Q: What does r2SCAN meta-GGA give for tetragonal Ir₂TiGe (iridium titanium germanide) in I4/mmm?
A: The bulk resistivity times mean free path along the axis where the product is largest is 63.4 ×10⁻¹⁶ Ω m².

Task: estimate the r²SCAN shifted to the HSE06 gap result for tetragonal BiGaRuO₆ (bismuth gallium ruthenium oxide) in P4₂nm.
Answer: static index of refraction (electronic only) 3.07, electronic dielectric constant 9.44, 589 nm refractive index 2.64, long-wavelength birefringence 1.063, birefringence at 589 nm 0.681 and E_onset (direct absorption, α = 1/μm) 1.09 eV

Q: What does r2SCAN meta-GGA give for monoclinic Sm₃IrO₇ (samarium iridium oxide) in Pm?
A: The m*_DOS (electrons) is 7.0 m_e, the CB effective density of states at room temperature is 4.6e+20 cm^-3, the CB1–CB2 separation within the CBM spin channel is 0.19 eV, the hole effective mass mp* is 6.4 m_e, the hole density-of-states effective mass is 8.2 m_e and the NV (300 K) is 5.9e+20 cm^-3.

Q: What does r²SCAN+U give for rhombohedral La₂FeAlO₆ (lanthanum iron aluminum oxide) in R3̄?
A: The density ρ is 6.55 g/cm^3.

Q: What does r2SCAN meta-GGA give for Zr3NiPt2ZnAl2 in Amm2?
A: The Fermi-level density of states is 0.54 per eV per atom.

Q: What does r²SCAN+U give for triclinic Cr₂NbV₃(PO₄)₆ in P1?
A: The chromium 3d occupation number per atom is 4.3, the normalized first moment of the occupied Cr 3d projected density of states about the VBM is -1.89 eV, the niobium 4d occupation number per atom is 2.5, the normalized first moment of the occupied Nb 4d projected density of states about the VBM is -7.16 eV, the vanadium 3d occupation number per atom is 3.0 and the normalized first moment of the occupied V 3d projected density of states about the VBM is -2.89 eV.

Task: estimate the r2SCAN meta-GGA result for the 57Fe Mössbauer spectrum of orthorhombic K₂FeC₄O₄ in Fddd.
Answer: Fe IS vs. α-Fe -0.44 mm/s, Fe quadrupole splitting 0.22 mm/s, iron electric field gradient (Vzz) 1.31 ×10²¹ V/m² and iron electric field gradient (EFG) asymmetry parameter 0.19

Q: What does r²SCAN+U give for orthorhombic CoP₃O₉ in Pccn?
A: The hole mass along the b-axis is 8.0 m_e, the hole mass along the a-axis is 12 m_e and the c-axis hole mass mh,c is 13 m_e.

Task: estimate the r2SCAN meta-GGA result for triclinic KPuO₂(AsO₄) in P1̄.
Answer: μ_0M_s 0.15 T

Task: estimate the r2SCAN meta-GGA result for tetragonal AcNbO₄ (actinium niobium oxide) in I4₁/a.
Answer: r2SCAN Eg w/o SOC 4.96 eV

Task: estimate the r2SCAN meta-GGA result for rhombohedral intermetallic FeAgZn₂ in R3̄m.
Answer: CIELAB lightness L* 84, CIELAB red-green coordinate a* -2, CIELAB b* 10 and colour coordinate C* (CIELAB) 10

Task: estimate the r²SCAN+rVV10 result for monoclinic LaAuSnTe₃ (lanthanum gold tin telluride) in P2₁/m.
Answer: ratio of bulk modulus to shear modulus 2.12, longitudinal elastic wave velocity (vl) 2.95 km s⁻¹, sound velocity vT (shear mode) 1.59 km s⁻¹, average sound velocity 1.77 km s⁻¹, Debye temp. 167 K and minimum lattice thermal conductivity κ_min 0.34 W m-1 K-1